Simulation summary

According to r2SCAN, the (010) surface of PtPd5Si3 [Amm2] (11.1 Å film) has a N(E) within ~0.2 eV of EF of 0.262 states/eV per atom.
According to r2SCAN, a neutral Sn vacancy (site 1 of 2) in Ag11CuSn4 [Fmm2] (32-atom cell, from the pure elements) (remark: doubtful) has an E_form of 0.8 eV.
According to LDA, neutral V_{In} in InO3Sc [R32, rhombohedral] (40-atom cell, from the pure elements) (remark: doubtful: it includes the strain energy of another functional's geometry) has an E_form of 8.7 eV.
According to PET-OMat-S (machine-learned potential), Br3Cs4I [Pm-3m, cubic] has a mean atomic volume of 53 Å³ per atom.